DFT-r2SCAN run on the MnP-type NiSi(010) / 4 atomic planes of hcp Ru(0001) / MnP-type NiSi(010) junction, listed from the bottom up, matched at 3:13:3 surface cells, strained by up to 2.8%, each crystal's close-packed rows turned from the last one's by 3° then 3° (remark: an idealized interface; a lower structure may exist) finished: net areal charge density σ_Bader of the lower NiSi = 2.2 e/nm², Bader net charge per nm² of interface, Ru = -4.5 e/nm², areal net Bader charge of the upper NiSi = 2.2 e/nm²